r2SCAN+D3(BJ) run on tellurium (R-3), P = 1.5 GPa finished: hole mass (harmonic mean over directions) = 0.139 m_e [measured: Te (P3121) at ambient pressure: hole mass = 0.19 m_e]
DFT-HSE06 run on Sr5Bi2OS (P4/mmm) finished: volume = 32 Å³/atom